trigonal AlIn₂PSb₂ (P3m1, no. 156) | PET-OMAD-S (machine-learned potential) | C44: 21.43 GPa | Hill-averaged Poisson ratio: 0.293 | HV (empirical estimate): 3.645 GPa | speed of sound (longitudinal, polycrystalline): 4.066 km/s | speed of sound (shear waves, polycrystal): 2.201 km/s | θD^el: 236.7 K